Simulation summary

## orthorhombic CaRuO₄ (Pbcn)
DFT (r2SCAN) results
formation energy: -1.82 eV atom⁻¹

## tetragonal Li₂VF₆ (P4₂/mnm)
r2SCAN+U results
formation energy: -3.15 eV atom⁻¹

## hexagonal Li₃As (lithium arsenide) (P6₃/mmc), element: Li
r2SCAN, harmonic results
lowest optical phonon frequency ω_opt(Γ) in r2SCAN (< 0 if imaginary): 84 cm-1
ω_max(Γ) (r2SCAN, no LO-TO splitting): 471 cm-1
ω_min at cell-doubling q-points (r2SCAN, negative if imaginary): 59 cm-1
wavenumber of the largest imaginary mode at the r²SCAN level (written as negative, 0 if absent): 0 cm-1
maximum phonon frequency (r2SCAN): 498 cm-1
⟨ωph⟩ (r2SCAN): 270 cm-1

## TaMo3 (Pm-3n), (110) surface
DFT (r2SCAN) results
surface energy γ: 2.98 J m⁻²

## MnFe8 (I4/mmm)
DFT (r2SCAN) results
D_calc: 7.79 g/cm^3
formation energy with respect to competing phases: 47 meV atom⁻¹
cohesive energy Ec: 4.46 eV atom⁻¹
density of states at the Fermi level: 0.70 per eV per atom

## sigma-Ta₂Al
DFT (r2SCAN) results
D_calc: 12.69 g/cm^3
formation energy with respect to competing phases: -40 meV atom⁻¹
cohesive energy Ec: 6.80 eV atom⁻¹
density of states at the Fermi level: 0.52 per eV per atom
expt.: density 12.774 g/cm³ (X-ray)

## rutile germanium dioxide (P4₂/mnm), temperature: 900, bands: hse06, doping: 21
Boltzmann transport at a constant relaxation time (r2SCAN's bands fitted to HSE06's, with spin-orbit coupling) results
doping-optimized n-type power factor at 900 K for a 10 fs scattering time: 11.0 μW/(cm K²)
peak thermoelectric power factor (PF) for electrons along the most favorable axis at 900 K with a constant relaxation time of 10 fs: 13.0 μW/(cm K²)
n-type power factor anisotropy at 900 K (best-axis peak over worst-axis value at the same doping): 1.3
CRTA Seebeck coefficient α at a p-type doping level of 10²¹ cm⁻³ and 900 K: 127 μV/K
hole conductivity effective mass at p = 10²¹ cm⁻³ and 900 K: 1.81 m₀
Fermi surface complexity factor at a hole concentration of 10²¹ cm⁻³ and 900 K: 0.8

## NbSiO4 (I41/amd)
DFT (r2SCAN) results
D_calc: 4.80 g/cm^3
formation energy with respect to competing phases: 101 meV atom⁻¹
cohesive energy Ec: 6.55 eV atom⁻¹

## Ba2OTe (P4/nmm)
PBEsol, with HSE06's band energies results
acoustic phonon contribution to electron resistivity (to the nearest 5%): 0.00 %
electron transport lifetime τtr: 10 fs
μe (best axis, full e–ph matrix elements): 54 cm² V⁻¹ s⁻¹
abs(S) at ne = 10¹⁸ cm⁻³ (same model): 360 μV/K
conduction-band density-of-states mass from the HSE06 band structure: 0.43 m₀
τm (holes): 7 fs

## ScNi2Si2 (I4/mmm)
phonons alone in r2SCAN, at 300 K results
r2SCAN electron mean free path at room temperature, including any spin-orbit correction: 6.6 nm
electron-phonon resistivity ρe-ph at room temperature: 16.00 μΩ cm

## cubic OsGe(110) slab (P2₁3)
DFT (r2SCAN) results
surface energy γ: 1.78 J m⁻²

## alpha-tungsten monoboride
Eliashberg theory (on r2SCAN's linear response, with PBEsol's spin-orbit correction) results
r2SCAN superconducting coherence length in the clean limit, including any spin-orbit correction: 477 nm
electron–phonon coupling constant times mean square phonon energy (r2SCAN, including any spin–orbit correction): 656 meV²
logarithmically averaged phonon energy ħω_log: 24.6 meV